formula & symmetry & case & theory & ionization potential (IP) [eV] \\
\hline
BiInF$_6$ & R-3, #148 & (01-12) surface & r²SCAN+rVV10 & 7.96 \\
Be4BO4N & R3m & (11-20) surface & r²SCAN & 5.79 \\